Compound	Space group	System	Theory	Electronic DOS in a window of about ±0.2 eV centered on the Fermi energy [states/eV per atom]
Sn$_{3}$Si$_{5}$	Pmm2	same cell size and shape as Ge$_{3}$Si$_{5}$	r²SCAN+rVV10	0.064